[r2SCAN+U+rVV10] MnTeF2 (R-3m): real relative permittivity (n² − k²) at 633 nm = -2.8, ε2 at 633 nm = 0.67
[r²SCAN] LiNiCr4Se8 (F-43m): electric field gradient Vzz at Li = 0.00 ×10²¹ V/m², electric field gradient Vzz at Ni = 0.00 ×10²¹ V/m², electric field gradient Vzz at Cr = -0.23 ×10²¹ V/m², chromium electric field gradient (EFG) asymmetry parameter = 0.00, magnitude of CQ(Cr) = 0.817 MHz, highest Cr NQR frequency = 0.409 MHz
[r²SCAN] AlSb2Ti8 (C2/m), 121Sb Mössbauer effect: Sb Mössbauer shift δ (w.r.t. InSb) = 1.89 mm/s, Mössbauer quadrupole coupling of antimony = -2.63 mm/s, electric field gradient Vzz at Sb = 6.01 ×10²¹ V/m², antimony electric field gradient (EFG) asymmetry parameter = 0.20
[r²SCAN] BaNO2Pu (P4/mmm): shortest Pu–N distance = 2.09 Å, shortest Pu–O distance = 2.21 Å, shortest Ba–O distance = 3.04 Å
[r²SCAN] Sc2WMn3 (C2/m): number of electrons in occupied 3d states per Sc atom = 1.9, barycentre of the filled part of the Sc 3d band referenced to the Fermi energy = -1.53 eV, number of electrons in occupied 5d states per W atom = 5.4, barycentre of the filled part of the W 5d band referenced to the Fermi energy = -2.06 eV, number of electrons in occupied 3d states per Mn atom = 5.7, barycentre of the filled part of the Mn 3d band referenced to the Fermi energy = -2.70 eV
[r²SCAN] Mo5SbTa6 (Immm): bulk resistivity times mean free path along the axis where the product is largest = 22.3 ×10⁻¹⁶ Ω m²
[r2SCAN+rVV10] C22H24N2O8 (P-1): linear pressure coefficient of Eg = -104 meV/GPa, theoretical derivative of the band gap with respect to ln V = 1.25 eV, theoretical hydrostatic deformation potential of the lowest direct gap (dE/d ln V) = 1.26 eV, bulk modulus = 12.0 GPa
[r²SCAN] RbEu(SO4)2 (C2/c): magnetisation μ0M = 0.41 T